Calculated properties

Formula	Space group	Case	Functional	Remark	Result	experiment
rhombohedral TlHg₃Cd₃SnSb₃Se₁₂	R3	temperature: 300	Boltzmann equation in r2SCAN+rVV10	-	Tr(κ_L)/3 at 300 K from DFT (r2SCAN) and the Boltzmann transport equation 0.27 W/(m K); r2SCAN BTE phonon thermal conductivity κ_ph in the direction of poorest heat conduction at 300 K 0.23 W/(m K); anisotropy factor κ_lat(max)/κ_lat(min) at T = 300 K from the BTE with the r2SCAN meta-GGA 1.57; mean phonon Γ/ω (r2SCAN+vdW, 300 K) 4.4 %; wave-like tunneling fraction of the lattice thermal conductivity at 300 K from r2SCAN with van der Waals corrections 46 %	-
rhombohedral LaNdAl₂O₆	R32	temperature: 300	Boltzmann equation in r2SCAN	-	Tr(κ_L)/3 at 300 K from DFT (r2SCAN) and the Boltzmann transport equation 6.92 W/(m K); lattice thermal conductivity along the least conductive direction at 300 K (r2SCAN) 6.20 W/(m K); anisotropy factor κ_lat(max)/κ_lat(min) at T = 300 K from the BTE with the r2SCAN meta-GGA 1.37; average frequency-normalised phonon linewidth at 300 K (Boltzmann transport, r2SCAN) 2.30 %; wave-like tunneling fraction of the lattice thermal conductivity at 300 K from the Boltzmann transport equation with r2SCAN 10.00 %	-
cubic Mg₃BeTe₄	P4̄3m	temperature: 300	Boltzmann equation in r2SCAN+rVV10	-	Tr(κ_L)/3 at 300 K from DFT (r2SCAN) and the Boltzmann transport equation 13.45 W/(m K); lattice thermal conductivity along the least conductive direction at 300 K (dispersion-corrected r2SCAN) 13.4 W/(m K); anisotropy factor κ_lat(max)/κ_lat(min) at T = 300 K from the BTE with the r2SCAN meta-GGA 1.00; average frequency-normalised phonon linewidth at 300 K (Boltzmann transport, r2SCAN) 0.75 %; wave-like tunneling fraction of the lattice thermal conductivity at 300 K from the Boltzmann transport equation with r2SCAN 0.77 %	-
rhombohedral CrBO₃	R3̄c	temperature: 300	Boltzmann equation in r2SCAN	without scattering by spins	Tr(κ_L)/3 at 300 K from DFT (r2SCAN) and the Boltzmann transport equation 48.99 W/(m K); lattice thermal conductivity along the least conductive direction at 300 K (r2SCAN) 45.5 W/(m K); anisotropy factor κ_lat(max)/κ_lat(min) at T = 300 K from the BTE with the r2SCAN meta-GGA 1.12	-
TlLaSe2	Fd-3m	temperature: 300	Boltzmann equation in r2SCAN+rVV10	-	Tr(κ_L)/3 at 300 K from DFT (r2SCAN) and the Boltzmann transport equation 1.16 W/(m K); r2SCAN BTE phonon thermal conductivity κ_ph in the direction of poorest heat conduction at 300 K 1.16 W/(m K); anisotropy factor κ_lat(max)/κ_lat(min) at T = 300 K from the BTE with the r2SCAN meta-GGA 1.00; average frequency-normalised phonon linewidth at 300 K (Boltzmann transport, r2SCAN) 2.86 %; wave-like tunneling fraction of the lattice thermal conductivity at 300 K from the Boltzmann transport equation with r2SCAN 16.09 %	-
tetragonal AgIn₃Sb₂Te₂	P4̄m2	temperature: 300	Boltzmann equation in r2SCAN+rVV10	without scattering by electrons	Tr(κ_L)/3 at 300 K from DFT (r2SCAN) and the Boltzmann transport equation 2.54 W/(m K); lattice thermal conductivity along the least conductive direction at 300 K (dispersion-corrected r2SCAN) 1.74 W/(m K); κ_L,max/κ_L,min (r2SCAN+vdW, 300 K) 1.7	-
molybdenite (MoS₂)	P6₃/mmc	temperature: 300	Boltzmann equation in r2SCAN+rVV10	-	Tr(κ_L)/3 at 300 K from DFT (r2SCAN) and the Boltzmann transport equation 67.33 W/(m K); r2SCAN BTE phonon thermal conductivity κ_ph in the direction of poorest heat conduction at 300 K 4.31 W/(m K); anisotropy factor κ_lat(max)/κ_lat(min) at T = 300 K from the BTE with the r2SCAN meta-GGA 22.94; average frequency-normalised phonon linewidth at 300 K (Boltzmann transport, r2SCAN) 0.19 %; wave-like tunneling fraction of the lattice thermal conductivity at 300 K from the Boltzmann transport equation with r2SCAN 0.05 %	thermal conductivity = 52 W/(m K) (298 K, few-layer)
spinel MgRh₂O₄	-	temperature: 300	Boltzmann equation in r2SCAN	-	Tr(κ_L)/3 at 300 K from DFT (r2SCAN) and the Boltzmann transport equation 55.90 W/(m K); r2SCAN BTE phonon thermal conductivity κ_ph in the direction of poorest heat conduction at 300 K 55.90 W/(m K); anisotropy factor κ_lat(max)/κ_lat(min) at T = 300 K from the BTE with the r2SCAN meta-GGA 1.00; average frequency-normalised phonon linewidth at 300 K (Boltzmann transport, r2SCAN) 0.46 %; wave-like tunneling fraction of the lattice thermal conductivity at 300 K from the Boltzmann transport equation with r2SCAN 0.69 %	-